Calculated properties

AlAs (F-43m), in uniaxial strain normal to (110), lateral lattice held
functional: r2SCAN meta-GGA
interatomic distance of the most elongated Al-As neighbor pair at 15% strain in tension: 2.674 Å
interatomic distance of the most elongated Al-As neighbor pair at 18% strain in tension: 2.724 Å
interatomic distance of the most elongated Al-As neighbor pair at 21% strain in tension: 2.777 Å
interatomic distance of the most elongated Al-As neighbor pair at 24% strain in tension: 2.832 Å
interatomic distance of the most elongated Al-As neighbor pair at 27% strain in tension: 2.892 Å
interatomic distance of the most elongated Al-As neighbor pair at 30% strain in tension: 2.949 Å